Q: What does transition-state theory on rev-vdW-DF2//r2SCAN+rVV10 give for the reaction [C6H5N]H* + MoO2Cl2 → [C6H5N]MoO2Cl* + HCl at a full inhibitor layer of aniline (bound by aniline → C6H6N* + H*; 1.7 per nm²), less one molecule per cell, on clean, unfunctionalized surface of amorphous HfO2 (supercell area 1.19 nm², p_gas = 10 Pa) (remark: not checked against measurements; one patch of a glass that a learned potential made; the reference layer relaxed to a lower form; with estimated vibrations)?
A: The log10 of the net rate per site in s⁻¹ at 250 °C, for this reaction in the absence of competing ones is 4.2, the log10 of the net rate per site in s⁻¹ at 400 °C, for this reaction in the absence of competing ones is 4.2 and the log10 of the net rate per site in s⁻¹ at 550 °C, for this reaction in the absence of competing ones is 4.1.

Q: What does transition-state theory on rev-vdW-DF2//r2SCAN+rVV10 give for the reaction [C6H6N]* + HfI4 → I* + [C6H6N]HfI3* at a full inhibitor layer of aniline (bound by aniline → C6H6N* + ½ H2; 2.7 per nm²) on W (110), bare (supercell area 1.48 nm², p_gas = 10 Pa) (remark: not checked against measurements; from a constrained structure, not a true saddle; the top may be a constrained point on the way into the layer; with estimated vibrations)?
A: The Arrhenius parameter E_a for the rate constant from the adsorbed state at 250 °C is 0.17 eV, the log10 of the first-order rate constant for reaction of the adsorbed species, in s⁻¹, at 250 °C is 11.5, the lg(k_rev/s⁻¹), T = 250 °C is 5.7 and the log10 of the one-way (forward) rate per site in s⁻¹ at 250 °C, with no reverse reaction is 3.2.

Q: What does RPBE//r2SCAN+rVV10 give for the reaction SiMe2(C2H4CF3)(NMe2) → C7H15F3NSi* + H* (by C-H scission, on the surface's metal atoms; SiMe2(C2H4CF3)(NMe2) = (dimethylamino)dimethyl(3,3,3-trifluoropropyl)silane) on bare TiN(100) (1.16 nm² cell) (remark: not checked against measurements)?
A: The reaction energy from the separated reactants to the adsorbed products is 1.55 eV.

Task: estimate the rev-vdW-DF2//r2SCAN+rVV10 result for the reaction Ru(tmm)(CO)3 → Ru(tmm)(CO)2* + CO* (and then CO leaves to the gas; Ru(tmm)(CO)3 = tricarbonyl(trimethylenemethane)ruthenium) on Cu(100)(c(2×2))-Cl with Cl at θ = 0.5 in hollow sites of fourfold coordination (in-plane cell area 1.01 nm²) (remark: not checked against measurements).
Answer: reaction energy before product desorption, relative to the separated reactants, with the surface annealed 0.84 eV, energy of the separated products relative to the separated reactants, with surface annealing 1.54 eV and gaseous product desorption energy 0.70 eV

Q: What does transition-state theory on r2SCAN+rVV10 give for the reaction O-H* + AlHMe2 → O-AlHMe* + CH4 (AlHMe2 = hydridodimethylaluminium) at a full inhibitor layer of (dimethylamino)trimethylsilane (bound by SiMe3(NMe2) + H* → SiC3H9* + C2H7N; 0.7 per nm²) on methyl-terminated amorphous SiO2 with residual OH (2.8 Si-CH3 and 1.4 OH per nm²), a model of SiOCH (supercell area 1.45 nm², p_gas = 10 Pa) (remark: not checked against measurements; one patch of a glass that a learned potential made; the slab may have a lower form; with estimated vibrations)?
A: The log10 of the forward prefactor in s⁻¹ at 250 °C, with the adsorbed state as the initial state is 13.3 and the log10 of the first-order rate constant for reaction of the adsorbed species, in s⁻¹, at 250 °C is -0.4.

Task: estimate the transition-state theory on r2SCAN+rVV10 result for the reaction [C6H8]H* + RuO4 → [C6H8]ORuO2(OH)* at a full inhibitor layer of 1-hexyne (bound by BuCCH → C6H9* + ½ H2; 6.3 per nm²) on bare Ru(0001) (1.57 nm² cell, gas at 10 Pa) (remark: not checked against measurements; an unconfirmed saddle; the adsorbed precursor is ionized, so this holds only at about one per cell; with estimated vibrations).
Answer: Arrhenius parameter E_a for the rate constant from the adsorbed state at 250 °C 1.19 eV, log10 of the forward prefactor in s⁻¹ at 250 °C, with the adsorbed state as the initial state 10.9 and log10 of the first-order rate constant for reaction of the adsorbed species, in s⁻¹, at 250 °C -0.6